Within MACE-MPA-0 (machine-learned potential), CsAgO2 [Pmmm] is found to have a G_Hill of 15.72 GPa, a Young's modulus E in the Hill approximation of 41.33 GPa, a Poisson's ratio from the Hill-averaged bulk and shear moduli of 0.314, a polycrystalline longitudinal sound velocity of 3.235 km s⁻¹, a S-wave velocity of the polycrystalline material of 1.684 km s⁻¹ and a θ_D^el of 205.2 K. Within MACE-MPA-0 (machine-learned potential), ordered Sn1.5Si1.5C [P3m1] is found to have a formation energy per atom of 0.2 eV/atom. BeHg3S4 [P-43m] was studied in r2SCAN, where its single-crystal elastic constant C44 equals 31.28 GPa, its Poisson's ratio from the Hill-averaged bulk and shear moduli equals 0.348, its polycrystalline longitudinal sound velocity equals 3.771 km s⁻¹, its S-wave velocity of the polycrystalline material equals 1.821 km s⁻¹ and its θ_D^el equals 215.8 K. Within PET-OMat-S (machine-learned potential), Zr4CuAl [P4/mmm] is found to have a cell volume per atom of 20 A^3/atom.